Calculated properties

- Hf₃ScC₄ in No. 221: r²SCAN total magnetic moment per atom 0.00 Bohr magnetons per atom
- Ba(IO₃)₂ (barium iodate) in No. 5: r²SCAN r2SCAN electronic dielectric constant 3.17
- TcVN in No. 129: r²SCAN max. atomic moment 0.66 Bohr magnetons, saturation magnetisation μ_0M_s 0.00 T, magnitude of the spin polarisation P at the Fermi energy 0.00 %, energy of the lowest non-ferromagnetic order relative to the ferromagnetic state -14 meV per magnetic atom
- TaNbVIr3Ge3 in Imm2: Meep, on r²SCAN with the gap of HSE06 extinction ratio of the wire grid at 365 nm 53.4 dB, 365 nm transmittance as a wire-grid polarizer 59 %
- Ge2AsP in P63mc: r²SCAN+rVV10 total magnetic moment per atom 0.00 Bohr magnetons per atom
- LiNb2Zn in P4/nmm: GGA-PBEsol density 6.47 g/cm3, E_compound − E_competing phases 112 meV/atom, D(E_F) 0.76 per eV per atom
- NbZr₇N₈ in No. 225: r²SCAN formation energy from the elements -1.84 eV atom⁻¹
- NbNF in P4/mmm: r²SCAN bulk modulus K 237 GPa